monoclinic LaIn2BiTe4 in P2/m, no. 10, +3.6% equibiaxial strain in (001) / BEEF-vdW (remark: doubtful: differences from other cells or methods may come from unequal k-meshes, smearings or other settings; without LO-TO splitting) / maximum zone-center phonon frequency (no LO-TO splitting) 115 cm^-1
2H-niobium disulphide, +2.4% equibiaxial strain in (0001) / GFN1-xTB (tight binding) (remark: doubtful: it relaxed to a cell whose proportions differ from the given one's by over 8%) / volume per atom 16.2 Å3/atom
Rb2AuInBr4 in P2/m / LDA (remark: doubtful: it includes the strain energy of another functional's geometry) / ΔE_f -1.11 eV/atom
rhombohedral ordered Ge0.7Si0.3 in R3m, no. 160, +2.4% equibiaxial strain in (11-20) / Tersoff (force field) / energy relative to the unstrained structure 13.73 meV atom⁻¹ / mean in-plane stress σ_∥ (positive = tensile) 4.038 GPa
tetragonal Be2MgCdSe4 in I-4, no. 82 / PBEsol / static dielectric constant κ 9.0
orthorhombic BeMgCd2Te2Se2 in Cmm2, no. 35 / r2SCAN / ΔE_f -0.76 eV/atom
monoclinic InAlTe3 in C2/m, no. 12 / HSE06+D3(BJ) / volume per atom 31.2 Å3/atom
tetragonal Na2AgPO4 in I-42m, no. 121 / MACE-MPA-0 (machine-learned potential) / lowest zone-center optical phonon frequency (negative if imaginary) 47.73 cm^-1
tetragonal VTa5Pt2 in P-4m2, no. 115 / HSE06 / magnetization M 0.13 μB per atom
rhombohedral Y2AsTe in R-3m, no. 166 / PBEsol / lowest zone-center optical phonon frequency (negative if imaginary) 124.0 cm^-1
Zr2AsP in R3m / MACE-MPA-0 (machine-learned potential) / volume per atom 19.4 Å3/atom
monoclinic SOCl2 (thionyl dichloride) in P2_1/m, no. 11 / PBEsol+D3(BJ) / volume per atom 22.4 Å3/atom
CaMg3Te4 in Pm-3m / LDA (remark: doubtful: it includes the strain energy of another functional's geometry) / enthalpy of mixing ΔH_mix from the Fm-3m end members CaTe and MgTe 36.65 meV atom⁻¹
Na2MoO2S2 in C2/c / PBEsol (remark: doubtful: it relaxed to a cell whose proportions differ from the given one's by over 8%) / hole effective mass (harmonic mean over directions) 1.575 m₀ / Voigt–Reuss–Hill shear modulus 6.40 GPa / Young's modulus (Voigt–Reuss–Hill average) 16.14 GPa / Voigt-Reuss-Hill Poisson ratio ν_VRH 0.260 / longitudinal wave velocity of the polycrystalline aggregate 2.634 km s⁻¹
monoclinic Hf2Mo2SSe5Te2 in Pm, no. 6 / rVV10 / ΔE_f -0.70 eV/atom
hexagonal Hf5ZrO6 in P-6, no. 174 / HSE06 / ΔE_f -2.68 eV/atom
rhombohedral In7NP6 in R3m, no. 160 / r2SCAN (remark: without LO-TO splitting) / maximum zone-center phonon frequency (no LO-TO splitting) 507 cm^-1
Y3GaO6 in Cmc21, at 4 GPa / HSE06 / lowest zone-center optical phonon frequency (negative if imaginary) 95.50 cm^-1
trigonal CdZnSeTe in P3m1, no. 156 / r2SCAN / length of lattice vector a 4.312 Å / unit-cell edge length c 14.27 Å / density 5.557 g/cm3 / mean nearest-neighbour distance 2.583 Å
cubic ScCu4Al in F-43m, no. 216 / SCAN+rVV10 / volume per atom 13.3 Å3/atom
cubic YCu4Al in F-43m, no. 216 / MS-B86bl / volume per atom 14.7 Å3/atom
monoclinic LiLu2RuO6 in P2_1/c, no. 14 / r2SCAN / lowest zone-center optical phonon frequency (negative if imaginary) 59.99 cm^-1
rhombohedral TiNbMoP3 in R3, no. 146 / r2SCAN / lowest zone-center optical phonon frequency (negative if imaginary) 199.0 cm^-1
orthorhombic Sr2CuZn in Amm2, no. 38 / r2SCAN / ΔE_f -0.12 eV/atom
Rb2InSbTe4 in P2/m, on the lattice of Rb2YSbTe4 / PBEsol (remark: without LO-TO splitting) / maximum zone-center phonon frequency (no LO-TO splitting) 152 cm^-1
tetragonal AgBiF4 in I4_1/amd, no. 141 / HSE06 / ΔE_f -2.00 eV/atom
BaSn3Te4 in Cmmm / PBEsol (remark: doubtful: the gap is so narrow that the bands may be inverted) / hole effective mass (harmonic mean over directions) 0.059 m₀
monoclinic MoP2 (molybdenum diphosphide) in C2/m, no. 12, -1.5% equibiaxial strain in (001) / WC / volume per atom 14.2 Å3/atom
In2Ga3P3As2 in R3m, +1% biaxial strain in the (11-20) plane / PBEsol / volume per atom 23.5 Å3/atom
orthorhombic BaAsF in Cmcm, no. 63 / LDA (remark: doubtful: it includes the strain energy of another functional's geometry) / ΔE_f -2.50 eV/atom
monoclinic CaClI in C2/m, no. 12 / HSE06+D3 / length of lattice vector a 14.35 Å / unit-cell parameter b 4.336 Å / unit-cell edge length c 7.422 Å / density 3.124 g/cm3 / mean nearest-neighbour distance 2.877 Å / conventional unit-cell parameter β 111.2 deg
trigonal In2Al4P3Sb3 in P3m1, no. 156, -2% equibiaxial strain in (11-20) / r2SCAN / strain along the (11-20) plane normal 1.440 %